Calculated properties

As3S3O2 in I4/mmm was studied in MACE-MPA-0+D3(BJ) (machine-learned potential), where its wavenumber of the lowest-lying optical phonon at the Brillouin zone centre (negative if imaginary) equals -147.7 cm⁻¹. Mg4TaNbN6 in Cm was studied in r²SCAN, where its cell volume per atom equals 13 Å³ per atom. Within LDA, K2YBiS4 in P2/m is found to have a calculated minimum direct band gap of 2.237 eV. Within r²SCAN, NiMoP2 in P63/mmc is found to have a near-Fermi-level density of states (DOS, window half-width ≈ 0.2 eV) of 0.270 states/eV per atom. Within GGA-PBEsol, MoPt in Pmma is found to have a ΔEf of -0.4 eV atom⁻¹. Within HSE, BaVN2 in P4/nmm is found to have a calculated energy band gap of 0.0 eV. Within rVV10, Se5S3 in P1 (pressurized to 8 GPa) is found to have a cell volume per atom of 22 Å³ per atom. Cd5STe4 in I-4m2 was studied in PET-OMAD-S (machine-learned potential), where its Hill shear modulus equals 14.84 GPa, its polycrystalline Young's modulus (Hill) equals 39.96 GPa, its single-crystal elastic constant C11 equals 68.13 GPa, its single-crystal elastic constant C12 equals 25.29 GPa, its single-crystal elastic constant C13 equals 37.22 GPa and its single-crystal elastic constant C33 equals 54.95 GPa. Within GGA-PBEsol, RbKLiTiOF5 in Imm2 is found to have a polycrystalline shear wave velocity of 2.494 km/s and a Debye temperature derived from elastic moduli of 348.8 K. WRu2Pd in P4/mmm was studied in r²SCAN, where its density ρ equals 14.35 g/cc, its mean NN distance equals 2.702 Å, its lattice constant a equals 3.907 Å, its length of lattice vector c equals 3.734 Å and its mean bond length between the Pd site and its 12 nearest neighbours equals 2.722 Å. Within r²SCAN, Ba2CaCl6 in P-62m (on the lattice of Ba2SrCl6) is found to have a mean NN distance of 3.096 Å and a mean bond length between the Ca site and its 9 nearest neighbours of 3.061 Å. Li2InGaTe4 in I-4 was studied in HSE, where its cell volume per atom equals 32 Å³ per atom. Within GGA-PBEsol, Na3TeO3F3 in R3 is found to have a static k value of 6. Ta2Co in I4/mcm was studied in LDA (remark: doubtful: it includes the strain energy of another functional's geometry), where its ΔEf equals -0.3 eV atom⁻¹. Ti6BP2 in P-62m was studied in r2SCAN+rVV10, where its calculated energy band gap equals 0.0 eV. Within r²SCAN, SrPb2Se3 in P-3m1 is found to have a wavenumber of the lowest-lying optical phonon at the Brillouin zone centre (negative if imaginary) of 41.83 cm⁻¹, a Tr(κL)/3 at 300 K of 1.007 W m⁻¹ K⁻¹, a lattice thermal conductivity perpendicular to the c axis at 300 K of 1.019 W m⁻¹ K⁻¹, a lattice thermal conductivity in the c direction at 300 K of 0.982 W m⁻¹ K⁻¹ and an isotropic average of the lattice thermal conductivity tensor at 300 K in the absence of isotopic disorder of 1.009 W m⁻¹ K⁻¹.